Sr2ZnS3 (Pnma); DFT (PBE); volume 24.0 Å3/atom